gahnite (ZnAl2O4)
functional: BEEF-vdW
calculated largest spacing between adjacent energy levels near the Fermi level: 3.984 eV
calculated energy of the lowest unoccupied state relative to the highest occupied state: 3.984 eV

Ti2AlSn (space group P4/mmm), neutral Xe_i, 32-atom supercell
functional: r2SCAN+rVV10
electronic DOS in a window of about ±0.4 eV centered on the Fermi energy: 0.685 states/eV per atom

Fe2CoPtNi2(110) slab (space group P4mm), 3.6-Å-thick slab
functional: PBEsol
work function: 4.93 eV

Al4PAsSb2(010) slab (space group Cm), 4.1-Å-thick slab
functional: HSEsol
calculated lowest direct bandgap: 2.492 eV

Rh3In4 (space group R-3m), (0001) surface, 14.5 Å film
functional: LDA (VWN)
calculated bandgap energy: 0.00 eV

Ta3Ni4(100) slab (space group I4/mmm), 7.8-Å-thick slab
functional: r2SCAN
electronic DOS in a window of about ±0.2 eV centered on the Fermi energy: 0.855 states/eV per atom

Ti4Nb2CN5 (space group C2/m)
functional: r2SCAN
formation energy: -1.58 eV/atom

Sc3ZrO (space group Cm)
functional: r2SCAN
electronic DOS in a window of about ±0.4 eV centered on the Fermi energy: 1.026 states/eV per atom
Hill-averaged shear modulus G_H: 45.81 GPa
E_VRH: 117.1 GPa
Hill-averaged Poisson ratio: 0.279
v_L (polycrystal): 5.967 km s⁻¹
transverse elastic wave velocity in the polycrystal: 3.306 km s⁻¹